transition-state theory on PBE0-D3(BJ) run on gas-phase reaction Ta(NtBu)(NEtMe)3 → Ta(NtBu)H(NEtMe)2 + MeN=CHMe (remark: not checked against measurements) finished: log10 of the high-pressure rate constant in s⁻¹ (200 °C) = -7.7, log10 of the high-pressure rate constant in s⁻¹ (300 °C) = -4.0, log10 of the high-pressure rate constant in s⁻¹ (400 °C) = -1.4
ωB97M-V//ωB97X-D3(BJ) run on gaseous In(NMe2)3, name: tris(dimethylamido)indium finished: change in the cation's energy on relaxing from the neutral's geometry = -0.50 eV
r2SCAN meta-GGA run on isolated Mo atom dissolved in a-SiOC (9% C, no H), average of the lowest-energy sites of the cells (remark: not checked against measurements; the glass is a bond-switching model; inside a band) finished: transition level above valence band (+3/+2) = -0.10 eV
RPBE//rev-vdW-DF2 run on NHNH(ads) on Ir(211) (remark: the same calculation in rev-vdW-DF2 missed its lab check on binding energies) finished: harmonic free energy of adsorption at 10 Pa (200 °C) = -1.01 eV, harmonic free energy of adsorption at 10 Pa (300 °C) = -0.75 eV, harmonic free energy of adsorption at 10 Pa (400 °C) = -0.50 eV
DFT-LDA run on coherent, periodic (111) multilayer of perovskite-phase SrTiO₃ and LaAlO₃, 2 and 2 cation planes in turn, stress-free, space group P1, pseudocubic axes a ≤ b ≤ c, single domain at 0 K and fixed strain (remark: the same calculation in r2SCAN+rVV10 missed its lab check; functionals give different space groups; the cell is polar, so this may be a frozen ferroelectric's response; omits the quantum motion that keeps real SrTiO3 non-polar) finished: permittivity between fields of ±1 MV/cm (normal to the layers) = 41.5, polarization induced by 1 MV/cm (normal to the layers, in the stiffer sense) = 3.53 μC/cm², energy density stored at 1 MV/cm (normal to the layers, in the stiffer sense) = 1.75 J/cm³, polarization induced by 1 MV/cm (normal to the layers, in the softer sense) = 3.64 μC/cm², energy density stored at 1 MV/cm (normal to the layers, in the softer sense) = 1.83 J/cm³
PBE0-D3(BJ) run on gas-phase reaction GaMe2Cl → GaMe2 + Cl (remark: not checked against measurements) finished: bond dissociation enthalpy at 298 K = 453.8 kJ/mol, reaction entropy at 298 K and 1 bar = 132 J/(mol K)
r2SCAN meta-GGA run on amorphous In-Ga-Zn oxide (In:Ga:Zn = 1:3:6), O atom (bonded to 1 In, 2 Ga and 1 Zn; 2.43 Å from the defect) at an O vacancy (charge 0; the missing O was bonded to 2 In, 1 Ga and 1 Zn; nearest metals Zn at 1.8 Å, In at 1.8 Å, Ga at 2.3 Å, In at 2.6 Å and Zn at 3.3 Å) (remark: such values missed their lab check; a learned potential made the glass; it may ionize in a larger cell) finished: quadrupole coupling C_Q of ¹⁷O = -2.87 MHz, field-gradient asymmetry η = 0.77
r2SCAN+rVV10 run on monoclinic P21/c ZrO₂ doped with 12.5% Ti on the cation sites, in-plane lattice fixed to the polar phase's (001) plane at -2% biaxial strain, most stable orientation of this phase, one Zr₂₈Ti₄O₆₄ special quasirandom structure (remark: not checked against measurements) finished: mean static permittivity (at fixed strain) = 21.3, static permittivity normal to the film (at fixed strain, with its long axis along the film's normal and its twofold axis in the film's plane) = 17.2, mean optical permittivity = 5.16, lowest principal static permittivity (at fixed strain) = 16.8, middle principal static permittivity (at fixed strain) = 23.2, highest principal static permittivity (at fixed strain) = 24.0
r2SCAN+rVV10 run on methylated amorphous SiO₂ as a model for SiOCH, with 2.8 Si–CH₃ nm⁻² and 1.4 OH nm⁻², full inhibitor layer of FC6H4NH2 (bound by FC6H4NH2 → C6H5NF* + H*, opening a bond of the surface), grafting density 3.4 molecules/nm², 1.45 nm² simulation cell (remark: this method missed its lab check on layers' densities and losses; one patch of a glass that a learned potential made; the slab may have a lower form; this layer may not form) finished: mean reaction energy per molecule = -0.51 eV, reaction energy of putting back the most weakly held molecule = -0.31 eV
r2SCAN meta-GGA run on bare (-111)-oriented monoclinic HfO₂ surface, one impact of a neutral 25 eV Ar atom, incident along the normal, on a line that passes 0.83 Å from O 1.0 Å below the top and 1.46 Å from Hf 1.5 Å below the top, slab at 0 K, at the moment of the greatest force on the projectile (remark: not checked against measurements; one trajectory, not a mean) finished: potential energy (relative to the slab at rest and the projectile far away) = 14.16 eV
r2SCAN+rVV10 run on one Ta atom on free-standing pristine monolayer GaS (remark: this method missed its lab check) finished: energy relative to the free atom (at the transition state for passing through) = -2.67 eV, energy relative to bulk Ta (at the transition state for passing through) = 5.64 eV
rev-vdW-DF2 run on reaction Ru(EtCp)(dmpd)* → Ru(EtCp)* + dmpd* on Ru(0001) precovered with 5.0 H per nm², 1.59 nm² cell, dmpd: 2,4-dimethylpentadienyl (remark: this method missed its lab check on clean surfaces' barriers; the search may have missed a lower arrangement of the layer; DFT didn't follow the whole path; the clean surface's value is doubtful) finished: energy of the transition state less that on the clean surface, both relative to the gas = -0.01 eV
PBE0-D3(BJ)//ωB97X-D3(BJ) run on gas-phase dissociative ionization e⁻ + SnCl3(OiPr) → SnCl2(OiPr)⁺ + Cl + 2 e⁻ (remark: not checked against measurements) finished: thermochemical threshold energy at 0 K = 11.60 eV
DFT-LDA run on monoclinic (P21/c) HfO2 with Y on 6.25% of the cation sites and Ta on 6.25% of the cation sites, clamped to the polar phase's (001) plane at -2% biaxial strain, in its own lowest orientation, one quasi-random Hf28Y2Ta2O64 cell (remark: not checked against measurements) finished: calculated band gap (counting any defect levels) = 3.6 eV
optB88-vdW//rev-vdW-DF2 run on reaction CO* → C* + O* on Ni/Si-terminated NiSi(111) precovered with 13.0 Si per nm², slab cell with a surface area of 1.16 nm² (remark: not checked against measurements; the surface itself rearranges) finished: reaction energy (each species adsorbed separately) = -1.60 eV
CCSD(T)//ωB97X-D3(BJ) run on gaseous Ag(NH3), name: amminesilver (remark: not checked against measurements) finished: vertical ionization energy = 6.05 eV, adiabatic ionization energy = 5.85 eV, vertical electron affinity = 0.64 eV, adiabatic electron affinity (the anion is in loosely held pieces) = 1.28 eV, anion vertical detachment energy (the anion is in loosely held pieces) = 1.51 eV